First-principles data

## [Pt(HSO4)(H2O)3]+ in water, square planar, singlet, ligand bound by 1 sulfuryl O, protonated at sulfuryl O; ligand, in any protonation state: sulfate
B3LYP-D4/C-PCM with no outer waters results
Pt–O_sulfuryl distance: 2.033 angstrom
shortest Pt–O(aqua) bond length: 2.040 angstrom
greatest platinum–oxygen bond length to an aqua ligand: 2.045 angstrom